compound & symmetry & case & functional & remark & ΔM$_{tot}$ per vacancy [μB] \\
\hline
Cs8Fe8SnSi15O48 & P1 & neutral O vacancy & r²SCAN+U & - & 0.00 \\
Pt$_3$Th & Pm$\bar{3}$m & neutral Pt vacancy ($\mathrm{V_{Pt}}$) & r2SCAN & - & 0.00 \\
Ir$_3$YB & Pm$\bar{3}$m & neutral Y vacancy ($\mathrm{V_{Y}}$) & r2SCAN & - & 0.00 \\
In$_2$HgCu$_2$S$_5$ & Cm & neutral Cu vacancy ($\mathrm{V_{Cu}}$) & r2SCAN & - & 0.00 \\
Ge$_5$O$_{25}$As$_6$ & R$\bar{3}$ & neutral O vacancy ($\mathrm{V_{O}}$) & r2SCAN & - & 0.00 \\
BiAgCuY$_5$ & Fmmm & neutral Bi vacancy ($\mathrm{V_{Bi}}$) & PBEsol & - & 0.00 \\
AlAgTe$_2$ & I$\bar{4}$2d & neutral Al vacancy ($\mathrm{V_{Al}}$) & r²SCAN+rVV10 & - & 1.77 \\
LuPt5Si & P4/mmm & neutral Pt vacancy & r2SCAN & - & 0.00 \\
Li2In4GaAlSb4Te4 & P-42m & neutral In vacancy & r²SCAN+rVV10 & - & 0.00 \\
Nb$_6$Hf$_{20}$N$_{27}$ & Fm$\bar{3}$m & neutral N vacancy ($\mathrm{V_{N}}$) & r2SCAN & - & 0.00 \\
erbium cobalt iodide Er$_3$CoI$_3$ & P2$_1$/m, No. 11 & V$_{\mathrm{I}}$[0] defect & r²SCAN+rVV10 & 4f moments left out & 0.69 \\
Ga$_2$Mo$_2$TaB$_4$ & Pmma & neutral Ga vacancy ($\mathrm{V_{Ga}}$) & r2SCAN & - & 0.00 \\
TiO & Pm$\bar{3}$m & neutral Ti vacancy ($\mathrm{V_{Ti}}$) & r2SCAN & - & -10.67 \\
ZnIn6Al2SnN10 & P1 & neutral N vacancy & r2SCAN & - & 0.00 \\
PtGe$_2$Se$_6$ & C2/m & neutral Se vacancy ($\mathrm{V_{Se}}$) & r²SCAN+D4 & - & 0.00 \\
BiLuO$_2$ & R$\bar{3}$m & neutral O vacancy ($\mathrm{V_{O}}$) & r2SCAN & - & 0.00 \\
GaSn2Br5 & Cmcm & neutral Sn vacancy & r2SCAN & - & 0.00 \\
V$_4$FeMn$_{15}$N$_{20}$ & P4/m & neutral N vacancy ($\mathrm{Vac_{N}}$) & r2SCAN & - & -0.07 \\
2H-WTe$_2$ & - & neutral Te vacancy ($\mathrm{V_{Te}}$) & r²SCAN+rVV10 & - & 0.00 \\
KNaB2Te2O10 & Pna21 & neutral O vacancy & r2SCAN & - & 0.00 \\
Fe$_3$MnSi$_4$ & Im$\bar{3}$m & neutral Fe vacancy ($\mathrm{V_{Fe}}$) & r2SCAN & - & 0.00 \\
Ir$_6$LaK$_3$O$_{19}$ & R3 & neutral O vacancy ($\mathrm{V_{O}}$) & r2SCAN & - & 0.07 \\
MnTh$_3$Si$_5$ & P6/mmm & neutral Mn vacancy ($\mathrm{V_{Mn}}$) & r2SCAN & - & 2.53 \\
Al$_4$CdAs$_4$Te & I$\bar{4}$ & neutral Cd vacancy ($\mathrm{V_{Cd}}$) & r²SCAN+rVV10 & - & 2 \\